Compound, Symmetry, Method, Remark, Site magnetic moment (max.) [μ_B], net magnetization [T], Energy of the lowest non-ferromagnetic order relative to the ferromagnetic state [meV per magnetic atom]
EuMg3(BF4)8, C2/m, r²SCAN+rVV10, the magnetic order is undecided, 6.75, 0.17, 0.0